Simulation summary

| Formula | Method | Remark | Log10 of the desorption rate constant in s⁻¹ (200 °C) | Log10 of the desorption rate constant in s⁻¹ (300 °C) | Log10 of the desorption rate constant in s⁻¹ (400 °C) |
|---|---|---|---|---|---|
| N2H4 on Mo(110) | detailed balance with unit sticking on r2SCAN+rVV10//rev-vdW-DF2 | the same calculation in rev-vdW-DF2 missed its lab check on binding energies | -2.1 | 1.2 | 3.5 |